DFT results

1. SrAl2Te4 in Cccm, antimony-for-tellurium substitution (SbTe) (site 2 of 2), 1 in 24: r2SCAN meta-GGA net spin magnetisation per cell 1 μB, largest on-site spin moment 0.317 μB
2. H4Mn2P2SO9 in P1, far pair: r2SCAN meta-GGA (remark: not the ground state) net spin magnetisation per cell 16 μB, largest on-site spin moment 3.792 μB